Calculated properties

r2SCAN+rVV10 shifted to the HSE06 gap run on C7H5NO5Pb (P21/c) finished: refractive index at long wavelengths = 1.87, electronic permittivity = 3.49, refractive index at 589 nm = 1.92, birefringence at long wavelengths = 0.377, birefringence at 589 nm = 0.432, Abbe number = 22
r2SCAN shifted to the HSE06 gap run on orthorhombic trirubidium phosphate (Rb3PO4) (Pnma) finished: refractive index at long wavelengths = 1.57, electronic permittivity = 2.46, refractive index at 589 nm = 1.58, birefringence at long wavelengths = 0.004, birefringence at 589 nm = 0.004, Abbe number = 68
r2SCAN+rVV10 shifted to the HSE06 gap run on K2AuBi (Cmcm) finished: refractive index at long wavelengths = 2.96, electronic permittivity = 8.74, refractive index at 589 nm = 4.57, birefringence at long wavelengths = 0.817, birefringence at 589 nm = 2.432, onset of direct absorption at 1 per μm = 1.80 eV
r2SCAN+rVV10 shifted to the HSE06 gap run on Cs3SbSe3 (P213) finished: refractive index at long wavelengths = 2.08, electronic permittivity = 4.32, refractive index at 589 nm = 2.21, Abbe number = 9.1, onset of direct absorption at 1 per μm = 3.10 eV, computed onset above band gap = 0.01 eV
r2SCAN shifted to the HSE06 gap + spin-orbit coupling run on YBi3Te6 (P21/m) finished: refractive index at long wavelengths = 4.80, electronic permittivity = 23.0, refractive index at 589 nm = 4.26, birefringence at long wavelengths = 0.575, birefringence at 589 nm = 0.165, onset of direct absorption at 1 per μm = 0.43 eV
r2SCAN+rVV10 shifted to the HSE06 gap run on TaI2Cl2 (Immm) finished: refractive index at long wavelengths = 2.39, electronic permittivity = 5.73, refractive index at 589 nm = 2.63, birefringence at long wavelengths = 0.234, birefringence at 589 nm = 0.315, onset of direct absorption at 1 per μm = 2.61 eV
r2SCAN+rVV10 shifted to the HSE06 gap run on K2Tl2PbCl6 (C2/m) finished: refractive index at long wavelengths = 1.85, electronic permittivity = 3.43, refractive index at 589 nm = 1.91, birefringence at long wavelengths = 0.038, birefringence at 589 nm = 0.051, Abbe number = 21
r2SCAN+U+rVV10 shifted to the HSE06 gap run on RbFeBr3 (P-1) finished: refractive index at long wavelengths = 1.78, electronic permittivity = 3.18, refractive index at 589 nm = 1.82, birefringence at long wavelengths = 0.048, birefringence at 589 nm = 0.056, Abbe number = 28